DFT results

We ran r²SCAN+U on Li$_3$Cr$_2$TiO$_6$ (P$\bar{1}$) and found that its principal EFG component V$_{zz}$ at the Cr site is 0.29 ×10²¹ V/m², its asymmetry parameter of the electric field gradient at Cr is 0.61, its magnitude of the Cr quadrupole coupling constant is 1.07 MHz, its Cr NQR frequency ν$_{NQR}$ (highest line) is 0.566 MHz, its principal EFG component V$_{zz}$ at the Ti site is 5.68 ×10²¹ V/m² and its asymmetry parameter of the electric field gradient at Ti is 0.35.
When Zr$_2$Pd$_3$Au$_3$ (R32) is calculated with r2SCAN, the principal EFG component V$_{zz}$ at the Zr site is 0.31 ×10²¹ V/m², the asymmetry parameter of the electric field gradient at Zr is 0.00, the magnitude of the Zr quadrupole coupling constant is 1.32 MHz, the Zr NQR frequency ν$_{NQR}$ (highest line) is 0.395 MHz, the principal EFG component V$_{zz}$ at the Pd site is -6.75 ×10²¹ V/m² and the asymmetry parameter of the electric field gradient at Pd is 0.04.
We ran r²SCAN+rVV10 on Fr2PCl5 (I4mm) and found that its principal EFG component V$_{zz}$ at the Fr site is 7.01 ×10²¹ V/m², its asymmetry parameter of the electric field gradient at Fr is 0.66, its principal EFG component V$_{zz}$ at the P site is -5.01 ×10²¹ V/m² and its asymmetry parameter of the electric field gradient at P is 0.00.
When K$_4$Nb$_8$SiO$_{18}$(PO$_4$)$_4$ (P$\bar{4}$m2) is calculated with r2SCAN, the principal EFG component V$_{zz}$ at the Si site is 0.40 ×10²¹ V/m², the asymmetry parameter of the electric field gradient at Si is 0.00, the principal EFG component V$_{zz}$ at the P site is -1.96 ×10²¹ V/m² and the asymmetry parameter of the electric field gradient at P is 0.23.